As4Ca3Ga2 (C2/c) | r2SCAN | harmonic mean of the directional hole effective masses 0.240 m_0 | max. Γ phonon freq. (computed cell) 263.2 cm⁻¹
RaHfO3 (Pm-3m) | r2SCAN (remark: doubtful: two programs disagree under PBEsol) | harmonic mean of the directional hole effective masses 1.378 m_0
ordered Mg0.75Cd0.25O (C2/m) | LDA | harmonic mean of the directional hole effective masses 1.209 m_0
Al4P2BiSb (P-4m2) | r2SCAN+rVV10 (remark: doubtful) | harmonic mean of the directional hole effective masses 0.226 m_0